Computed values

| Crystal | Symmetry | Case | Theory | Remark | Result |
|---|---|---|---|---|---|
| ordered K0.5Rb1.5PtH2 | P-4m2 | - | r2SCAN | without LO-TO splitting | ω_max(Γ) 2013 cm-1 |
| BaCuBi | P-6m2 | - | LDA | without LO-TO splitting | ω_max(Γ) 164 cm-1 |
| WCo3In2 | P4/mmm | - | HSE06 | - | DOS near EF (about ±0.2 eV) 0.443 states/eV per atom; Hill shear modulus 89.96 GPa; Young's modulus (Voigt–Reuss–Hill average) 231.2 GPa; elastic stiffness c11 310.3 GPa; elastic stiffness c12 102.8 GPa; elastic stiffness c13 130.2 GPa |
| ordered AgGa2.5Al0.5 | I4/mmm | - | PBEsol | - | volume per atom 17 Å^3/atom |
| Ti3ReNi2 | P4/mmm | - | PBEsol | - | bulk elastic modulus 191 GPa |
| InGaSSe2 | Cc | - | PBEsol | without LO-TO splitting | ω_max(Γ) 368 cm-1 |
| tungsten digermanide | I4/mmm | under biaxial strain of +2% in the (001) plane | r2SCAN | - | lattice strain perpendicular to the (001) planes -0.811 % |
| AlAsS4 | I-4 | - | LDA | doubtful: it relaxed to a cell whose proportions differ from the given one's by over 8% | ΔHf -0.5 eV/atom |
| Rb5AuI4 | I4/mmm | under biaxial strain of +1.5% in the (001) plane | r2SCAN | - | volume per atom 51 Å^3/atom |
| CsScS2 | P63/mmc | ε = -4.5% along [1-100], all other strain components zero | MACE-MPA-0+D3(BJ) (machine-learned potential) | without LO-TO splitting | ω_max(Γ) 399 cm-1 |
| La2GaSn2Ge | P-6m2 | - | PBEsol | - | elastic stiffness c33 81.32 GPa; elastic stiffness c44 41.57 GPa; directionally averaged bare plasma frequency 3.816 eV; bare in-plane plasma frequency ωp,ab 4.061 eV; Drude plasma energy ħω_p along the c axis 3.273 eV; orientationally averaged ρλ figure of merit 18.43 10⁻¹⁶ Ω m² |
| η-AuSn4 | Ccce | under biaxial strain of -0.8% in the (010) plane | r2SCAN | - | lowest optical phonon frequency at Γ (imaginary shown as negative) 34.20 cm-1 |